According to r2SCAN+rVV10, the band of the bend of OH bonded to Si (2 modes per cell) at the reacting site before the step Y-O-H* + HfCl4 → Y-O-HfCl3* + HCl (earlier: YCp3 binds at O-H and loses Cp as CpH, then H2O replaces the grafted group's Cp with OH, releasing CpH (twice)) on alpha-cristobalite SiO2 (101) surface carrying 4.9 × 10¹⁴ single silanols/cm² (1.6 nm² cell) (remark: not checked against measurements; one OH had gained or lost an atom beforehand, which the equation doesn't show; noisy force constants) has an infrared intensity (per cell, field normal to the surface) of 46 km/mol.